Formula; Symmetry; System; Theory; Result
MnMoTa8; P-1; at 2.5 GPa; DFT (PBEsol); average DOS within approximately ±0.2 eV of the Fermi level 0.906 states/eV per atom
N2TaTi; Cmc21; -; r²SCAN+SOC; average DOS within approximately ±0.2 eV of the Fermi level 0.613 states/eV per atom
Nb3Sc2Zn; P4/mmm; -; DFT (LDA); average DOS within approximately ±0.2 eV of the Fermi level 1.004 states/eV per atom
Co2InY2; Immm; using the Y2Ir2In cell parameters; DFT (r2SCAN); "average DOS within approximately ±0.2 eV of the Fermi level 0.670 states/eV per atom; spin polarization around the Fermi energy -40.70 %; highest spin moment of any atom 1.685 μB"
InAuSn; F-43m; -; OFR2; "average DOS within approximately ±0.2 eV of the Fermi level 0.335 states/eV per atom; average Fermi velocity 10.71 10⁵ m/s"
CHf2N2Nb; Imm2; -; HISS; average DOS within approximately ±0.2 eV of the Fermi level 0.236 states/eV per atom
La2Ni; I4/mcm; -; DFT (r2SCAN); "average DOS within approximately ±0.2 eV of the Fermi level 1.039 states/eV per atom; Drude plasma energy ħω_p averaged over directions 3.385 eV; intraband plasma frequency ω_p (E ∥ ab) 3.074 eV; ħω_p,c 3.933 eV; mean ρ_0 × λ over crystal directions 16.65 10⁻¹⁶ Ω m²; resistivity–mean free path product in the basal plane 19.08 10⁻¹⁶ Ω m²"
Hf3Ni2Ta; Fmm2; -; hybrid DFT (HSE06); average DOS within approximately ±0.2 eV of the Fermi level 0.591 states/eV per atom